Calculated properties

Zr2InN MAX phase / r2SCAN / formation energy -1.25 eV per atom
Hf4CN3 (C2/c) / PET-OMAD-S (machine-learned potential) / formation energy -1.76 eV per atom
NbCoNiCu (Pmmm, No. 47) / SevenNet-0 (machine-learned potential) (remark: doubtful: it relaxed to a cell whose proportions differ from the given one's by over 8%) / formation energy -0.05 eV per atom
La8As2Sb2SeS3 (C2/m, No. 12) / r2SCAN / formation energy -2.04 eV per atom
LaCdGa2Al4 (P4/mmm, No. 123) / MACE-MPA-0 (machine-learned potential) (remark: doubtful: it relaxed to a cell whose proportions differ from the given one's by over 8%) / formation energy -0.22 eV per atom
SrCo3B (Imma, No. 74) / GAM / formation energy 0.36 eV per atom
Mo2ZnC (R3m) / GAM / formation energy 0.18 eV per atom
Ta4Pt5Pd (P4/mmm) / PET-MAD-S 1.6 (machine-learned potential) / formation energy -0.59 eV per atom
Sc4Ir2Zn (R-3m, No. 166) / vdW-DF-C09 (remark: doubtful: it includes the strain energy of another functional's geometry) / formation energy -0.74 eV per atom
Sc2ZrO (P63/mmc, No. 194) / WC (remark: doubtful: it includes the strain energy of another functional's geometry) / formation energy -1.55 eV per atom
Mo5CrN6 (C2/m, No. 12) / r2SCAN / formation energy -0.35 eV per atom
Ca2MgO3 (Immm) / TM / formation energy -2.89 eV per atom
Ca6Sc2O (Fm-3m, No. 225) / r2SCAN+D3(BJ)-ATM / formation energy -0.45 eV per atom
BaBi4O6Br2 (I4/mmm, No. 139) / optB86b-vdW (remark: doubtful: it includes the strain energy of another functional's geometry) / formation energy -1.60 eV per atom
Zr4IrZn3 (Pmmm, No. 47) / OFR2 (remark: doubtful: it includes the strain energy of another functional's geometry) / formation energy -0.44 eV per atom
HfNbO4 (I-4m2, No. 119) / r2SCAN / formation energy -3.26 eV per atom